First-principles data

With r²SCAN, we obtain for a (110)-oriented NbRu3Ge2 surface (P4/mmm) (6.3-Å-thick slab) a density of states within about 0.2 eV of the Fermi level of 0.457 states/eV per atom.

With HSE, we obtain for Mg5Pt2 (P-1) a density of states within about 0.4 eV of the Fermi level of 0.316 states/eV per atom.

As measured, PbO (P4/nmm) has a band gap of 1.9 eV (litharge (α, tetragonal)). Calculations on tetragonal plumbous oxide with GGA-PBEsol yield a calculated widest gap near the Fermi level of 0.907 eV and a calculated gap between filled and empty levels of 0.907 eV.

Calculations on a Rh dopant on a Ge site in germanium disulphide (I-42d) (site fraction 1/10) with LDA (remark: doubtful: it includes the strain energy of another functional's geometry) yield a substitution energy of 2.0 eV.